First-principles data

orthorhombic Li5NBr2 (Immm) / TASK / computed smallest direct gap: 4.219 eV
rhombohedral scandium indium aluminum nitride (Sc3In3AlN7) (R3m) / DD-RSH-CAM (remark: doubtful: the step to a band edge, which was taken from another method's bands, may not hold here) / computed smallest direct gap: 2.567 eV